Computed values

Compound & Symmetry & Functional & Result & experiment \\
\hline
YPt5Al2 & I4/mmm & DFT-r2SCAN & plasma energy 4.1 eV; root mean square Fermi speed 0.72 ×10⁶ m/s; coupling weighted logarithmic mean phonon energy 12 meV; coupling weighted root mean square phonon energy 18 meV; lambda times mean square phonon energy 48 meV²; phonon energy below which half of lambda lies 12 meV & - \\
Hf4GaGe & I422 & PBEsol with spin–orbit coupling & plasma energy (a) 3.1 eV; plasma energy (c) 4.2 eV & - \\
delta-Ni2Si & - & DFT-r2SCAN & plasma energy 4.4 eV; root mean square Fermi speed 0.39 ×10⁶ m/s; states of both spins at Fermi level 0.53 per eV per atom; electron phonon coupling lambda 0.32; transport electron phonon coupling 0.34; phonon energy below which half of the transport coupling lies 19 meV & plasma energy = 2.4 eV (optical) \\
TaW3 & #225 & DFT-r2SCAN & plasma energy 7.1 eV; root mean square Fermi speed 0.90 ×10⁶ m/s; coupling weighted logarithmic mean phonon energy 18 meV; coupling weighted root mean square phonon energy 20 meV; lambda times mean square phonon energy 81 meV²; phonon energy below which half of lambda lies 20 meV & - \\
C14 SrMg2 & - & DFT-r2SCAN & plasma energy 3.6 eV; root mean square Fermi speed 0.50 ×10⁶ m/s; coupling weighted logarithmic mean phonon energy 15 meV; coupling weighted root mean square phonon energy 18 meV; lambda times mean square phonon energy 74 meV²; phonon energy below which half of lambda lies 18 meV & - \\
Mg4Rh7As6 & #229 & DFT-r2SCAN & plasma energy 2.5 eV; root mean square Fermi speed 0.34 ×10⁶ m/s; states of both spins at Fermi level 0.33 per eV per atom; electron phonon coupling lambda 0.33; transport electron phonon coupling 0.34; phonon energy below which half of the transport coupling lies 18 meV & - \\
C14 Laves phase CsNa2 & #194 & DFT-r2SCAN & plasma energy 2.8 eV; root mean square Fermi speed 0.55 ×10⁶ m/s; states of both spins at Fermi level 0.56 per eV per atom; electron phonon coupling lambda 0.23; transport electron phonon coupling 0.22; phonon energy below which half of the transport coupling lies 9.4 meV & - \\
Y3ZrRh4 & #123 & DFT-r2SCAN & plasma energy 4.1 eV; root mean square Fermi speed 0.51 ×10⁶ m/s; states of both spins at Fermi level 0.48 per eV per atom; electron phonon coupling lambda 0.22; transport electron phonon coupling 0.24; phonon energy below which half of the transport coupling lies 11 meV & - \\
CaPtIn2 & #63 & PBEsol with spin–orbit coupling & plasma energy (a) 4.7 eV; plasma energy (b) 3.7 eV; plasma energy (c) 5.0 eV & - \\
Ho2NiGe6 & #38 & DFT-r2SCAN & plasma energy 4.1 eV; root mean square Fermi speed 0.77 ×10⁶ m/s; states of both spins at Fermi level 0.21 per eV per atom; electron phonon coupling lambda 0.49; transport electron phonon coupling 0.61; phonon energy below which half of the transport coupling lies 11 meV & - \\
NiBi2 & #12 & DFT-r2SCAN & plasma energy 4.2 eV; root mean square Fermi speed 0.59 ×10⁶ m/s; states of both spins at Fermi level 0.46 per eV per atom; electron phonon coupling lambda 0.52; transport electron phonon coupling 0.53; phonon energy below which half of the transport coupling lies 7.9 meV & - \\
Sc6SiS5 & #12 & DFT-r2SCAN & plasma energy 4.6 eV; root mean square Fermi speed 0.58 ×10⁶ m/s; states of both spins at Fermi level 0.45 per eV per atom; electron phonon coupling lambda 0.39; transport electron phonon coupling 0.48; phonon energy below which half of the transport coupling lies 22 meV & - \\
Ti4VRh3 & #139 & DFT-r2SCAN & plasma energy 2.4 eV; root mean square Fermi speed 0.32 ×10⁶ m/s; coupling weighted logarithmic mean phonon energy 21 meV; coupling weighted root mean square phonon energy 24 meV; lambda times mean square phonon energy 89 meV²; phonon energy below which half of lambda lies 21 meV & - \\
NdAuIn & #189 & DFT-r2SCAN & plasma energy (a) 2.1 eV; plasma energy (c) 4.6 eV & - \\
ordered TiGe0.5Si1.5 & #20 & DFT-r2SCAN & plasma energy (a) 5.3 eV; plasma energy (b) 5.2 eV; plasma energy (c) 4.9 eV & - \\
CaPdAl & #57 & DFT-r2SCAN & plasma energy 3.8 eV; root mean square Fermi speed 0.58 ×10⁶ m/s; states of both spins at Fermi level 0.34 per eV per atom; electron phonon coupling lambda 0.24; transport electron phonon coupling 0.24; phonon energy below which half of the transport coupling lies 16 meV & - \\